Computed values

crystal & space group & theory & computed bandgap energy [eV] \\
\hline
Ac$_{2}$MgO$_{4}$ & I4/mmm & HSE & 3.85 \\